Simulation summary

Formula & System & Functional & Fermi-referenced Ru 3d5/2 XPS binding energy calibrated to a single measured peak [eV] & Ru 3d5/2 relative binding energy (substrate line set to zero) [eV] \\
\hline
bare Ru(0001) & surface Ru atom (bonded to 9 Ru, and to N of the adsorbate; 0.1 Å above the adsorbate-free surface's top heavy atom; one of 3 alike) beside adsorbed atomic N, coverage 0.99 per nm² & RPBE ΔSCF on r2SCAN+rVV10 geometries & 279.96 & -0.04 \\